Simulation summary

Au(111) surface carrying 10.3 adsorbed oxygen atoms per nm², with no termination before adsorption, 0.87 nm² surface cell / r²SCAN+rVV10 (remark: a rebuilt layer, which a real surface needn't reach; from a provisional projection) / mean ICOHP of the intact back bonds to Au before the modification (lifted surface Au bonded to 2 O of the added atoms): -0.74 eV / mean ICOHP of the intact back bonds to Au after the modification (lifted surface Au bonded to 2 O of the added atoms): -0.32 eV